Calculations on LuAl$_{2}$Si$_{2}$ (P$\bar{3}$m1, trigonal) with r²SCAN yield a volume of 19.2 Å³/atom.